When a Zn atom (bonded to 4 O; 3.48 Å from the defect) at an O vacancy holding two H (charge 0; as two H on metals; the missing O was bonded to 3 In and 1 Zn; nearest metals Zn at 1.9 Å, In at 2.1 Å, In at 2.2 Å, In at 2.7 Å and Zn at 3.2 Å) in amorphous indium-zinc oxide (1:1 In:Zn) is calculated with LAK on r2SCAN geometries (remark: such values missed their lab check; a learned potential made the glass), the quadrupole coupling C_Q of ⁶⁷Zn is 16.7 MHz.

When a Zn atom (bonded to 4 O; 2.63 Å from the defect) at an O vacancy holding two H (charge 0; as two H on metals; the missing O was bonded to 1 Ga and 3 Zn; nearest metals Zn at 1.6 Å, Ga at 1.9 Å, Zn at 1.9 Å, Zn at 3.0 Å and Zn at 3.2 Å) in amorphous gallium-zinc oxide (1:2 Ga:Zn) is calculated with r²SCAN (remark: such values missed their lab check; a learned potential made the glass), the quadrupole coupling C_Q of ⁶⁷Zn is -26.6 MHz and the field-gradient asymmetry η is 0.80.